Computed values

HSE06 hybrid DFT run on diamond (C), divacancy (V2) (V_C–V_C), charge +1, spin 1/2, about Cs symmetry, nucleus: C with 3 C at 1.49 to 1.51 Å, 3.1 Å from the atom with the most spin (remark: may be spin-contaminated) finished: principal ¹³C hyperfine coupling constant of smallest magnitude = -40.7 MHz, ¹³C hyperfine tensor eigenvalue with the second-largest absolute value = -41.8 MHz, largest-magnitude principal component of the carbon-13 HFC tensor = -114 MHz, core contribution to A_iso(¹³C) = 28.8 MHz
HSE06 hybrid DFT run on 4H-SiC, tungsten-for-silicon substitution (W_Si), 4H polytype, charge 0, spin 1, on the quasi-cubic site of Si, about C3v symmetry, nucleus: C with 4 Si at 1.88 to 1.89 Å, 4.88 Å from the atom with the most spin, mean of 3 alike finished: principal ¹³C hyperfine coupling constant of smallest magnitude = 1.67 MHz, ¹³C hyperfine tensor eigenvalue with the second-largest absolute value = 1.69 MHz, largest-magnitude principal component of the carbon-13 HFC tensor = 2.75 MHz, core contribution to A_iso(¹³C) = -0.18 MHz
HSE06 hybrid DFT run on alpha-quartz SiO2 [P3221, No. 154], carbon–carbon complex (C_O–C_O), charge +1, spin 1/2, about C1 symmetry, nucleus: C with 1 C at 1.30 Å and 2 Si at 1.82 to 1.88 Å, part of the defect, 1.3 Å from the atom with the most spin (remark: this charge is never the stable one) finished: principal ¹³C hyperfine coupling constant of smallest magnitude = 32.9 MHz, ¹³C hyperfine tensor eigenvalue with the second-largest absolute value = -38.5 MHz, largest-magnitude principal component of the carbon-13 HFC tensor = -43.2 MHz, core contribution to A_iso(¹³C) = -23.3 MHz